Simulation summary

Q: What does DFT-r2SCAN give for Li$_2$Mg$_{30}$Zn$_8$O$_{39}$ [No. 65]?
A: The calculated hydrostatic band-gap deformation potential (∂E$_g$/∂ ln V) is 2.26 eV and the pressure coefficient of the energy gap (dE_g/dp) is -14.0 meV per GPa.

Q: What does DFT-r2SCAN give for CoAlO3 [R32]?
A: The calculated hydrostatic band-gap deformation potential (∂E$_g$/∂ ln V) is -1.64 eV, the pressure coefficient of the energy gap (dE_g/dp) is 6.1 meV per GPa and the calculated volume deformation potential of the minimum direct band gap is -1.83 eV.